Calculated properties

transition-state theory on rev-vdW-DF2//r2SCAN+rVV10 predicts that the reaction MoO2Cl2 → MoO2Cl2* (in which the surface's O-Si bond parts) at a full inhibitor layer of (dimethylamino)trimethylsilane (bound by SiMe3(NMe2) → SiC3H9* + C2H6N*; 0.7 per nm²) on dried amorphous SiO<sub>2</sub> with 1.4 × 10¹⁴ free OH/cm² and strained, exposed surface Si (1.45 nm² surface unit cell, gas-phase pressure of 10 Pa) (remark: not checked against measurements; an unconfirmed saddle; one patch of a glass that a learned potential made; the product can fall back, so it assumes a further step that takes 1 s; the slab has a lower form; with estimated vibrations) has a log10 of the net rate per site in s⁻¹, ignoring competing reactions (250 °C) of -2.3, a log10 of the net rate per site in s⁻¹, ignoring competing reactions (400 °C) of -4.0 and a log10 of the net rate per site in s⁻¹, ignoring competing reactions (550 °C) of -5.7.
transition-state theory on optB88-vdW//r2SCAN+rVV10 predicts that the reaction O-H* + MoOF4 → O-MoOF3* + HF at a full inhibitor layer of acetylacetone (enol) (bound by Hacac + OH* → C5H7O2* + H2O; 3.6 per nm²), less one molecule per cell, on amorphous Al<sub>2</sub>O<sub>3</sub> surface with an OH density of 7.2 nm⁻² (1.11 nm² surface unit cell, gas-phase pressure of 10 Pa) (remark: not checked against measurements; from a constrained structure, not a true saddle; one patch of a glass that a learned potential made; the slab has a lower form; the top may be a constrained point on the way into the layer; with estimated vibrations) has a log10 of the net rate per site in s⁻¹, ignoring competing reactions (250 °C) of 3.6, a log10 of the net rate per site in s⁻¹, ignoring competing reactions (400 °C) of 2.6 and a log10 of the net rate per site in s⁻¹, ignoring competing reactions (550 °C) of 2.0.
transition-state theory on rev-vdW-DF2//r2SCAN+rVV10 predicts that the reaction C3H9Si* + H2O → C3H10OSi + H* at a full inhibitor layer of (dimethylamino)trimethylsilane (bound by SiMe3(NMe2) + H* → SiC3H9* + C2H7N; 2.0 per nm²) on β-Si<sub>3</sub>N<sub>4</sub>(0001) with mixed OH/NH termination (6.0 and 6.0 groups per nm², respectively) (1.50 nm² surface unit cell, gas-phase pressure of 10 Pa) (remark: r2SCAN+rVV10 missed its lab check on layers' densities and losses; the slab has a lower form) has a log10 of the net rate per site in s⁻¹, ignoring competing reactions (150 °C) of -13.0, a log10 of the net rate per site in s⁻¹, ignoring competing reactions (250 °C) of -10.5, a log10 of the net rate per site in s⁻¹, ignoring competing reactions (350 °C) of -8.7 and a log10 of the net rate per site in s⁻¹, ignoring competing reactions (450 °C) of -7.4.
transition-state theory on r2SCAN+rVV10 gives the reaction [C5H7O2]* + Ru(PhEt)(Et-chd) → [C5H7O2]Ru(PhEt)* + Et-chd (Ru(PhEt)(Et-chd) = (1-ethyl-1,4-cyclohexadiene)(ethylbenzene)ruthenium) at a full inhibitor layer of acetylacetone (enol) (bound by Hacac → C5H7O2* + ½ H2; 3.4 per nm²) on bare TiN(100) (1.78 nm² cell, gas at 10 Pa) (remark: not checked against measurements; from a constrained structure, not a true saddle; the final products' energy is unknown; with estimated vibrations) a log10 of the net rate per site in s⁻¹, ignoring competing reactions (150 °C) of -55.2, a log10 of the net rate per site in s⁻¹, ignoring competing reactions (250 °C) of -44.9 and a log10 of the net rate per site in s⁻¹, ignoring competing reactions (350 °C) of -37.9.